NbVAu2 [P4/mmm], -1.5% biaxial strain in the (110) plane; PET-OMat-S (machine-learned potential) (remark: without LO-TO splitting); highest zone-center phonon frequency: 193 cm-1
YMoSi [P4/nmm]; HSE06 hybrid DFT; volume: 19.2 Å³/atom
CaSr3S4 [P4/mmm]; DFT-LDA; hole mass (harmonic mean over directions): 0.474 m_e; shear modulus (Hill average): 38.42 GPa; Young's modulus (Hill average): 95.03 GPa; elastic constant C11: 108.2 GPa; elastic constant C12: 52.03 GPa
Pt5InP [P4/mmm]; vdW-DF3-opt1; volume: 15.7 Å³/atom
YZrC2 [P4/mmm], on the lattice of YZrN2; DFT-LDA; density of states within about 0.2 eV of the Fermi level: 0.373 states/eV per atom; mean Fermi velocity: 6.813 10⁵ m/s
Ca2Mg2PAsI2 [P2/m]; HISS+SOC; hole mass (harmonic mean over directions): 0.401 m_e
MgCdZn2O4 [I-42m]; r2SCAN meta-GGA; hole mass (harmonic mean over directions): 0.744 m_e
Pt2ZrS3Se3 [P3m1], at 2 GPa; optB88-vdW; volume: 21.0 Å³/atom
PbCd2SSe2 [P3m1]; r2SCAN meta-GGA; computed smallest direct gap: 1.311 eV
CsRbGeF4Br2 [I-4m2]; r²SCAN+SOC; formation energy: -2.44 eV/atom
TiMoGeSi3 [C2]; GGA-PBEsol; phonon-limited resistivity at 300 K: 29.9 μΩ cm
B2 RhAl [Pm-3m]; SCAN; density of states within about 0.2 eV of the Fermi level: 0.235 states/eV per atom; mean Fermi velocity: 6.067 10⁵ m/s